First-principles data

| Crystal | Space group | Theory | Result |
|---|---|---|---|
| Ra2MnBr6 | P21/c | r2SCAN+U+rVV10 | conduction-band density-of-states effective mass 2.8 mₑ; effective density of states in the conduction band at 300 K 1.2e+20 cm⁻³; ΔE to next CB (same spin) 0.10 eV; density of states effective mass of holes 17 mₑ; valence band effective density of states N_v at 300 K 1.8e+21 cm⁻³; ΔE to next VB (same spin) 0.15 eV |
| Zr3NbFe8 | R3m | r²SCAN | mean atomic volume 14.6 Å³ per atom |
| RbPtOsO6 | Imma | r²SCAN | net magnetic moment μ 0.05 Bohr magnetons per atom |
| PrMnGe | P4/nmm | r²SCAN | interband contribution to ε_2 at 0.5 eV 7.4; interband contribution to ε_2 at 0.75 eV 27; interband contribution to ε_2 at 1 eV 23; interband contribution to ε_2 at 1.25 eV 23; interband contribution to ε_2 at 1.5 eV 22; interband contribution to ε_2 at 2 eV 22 |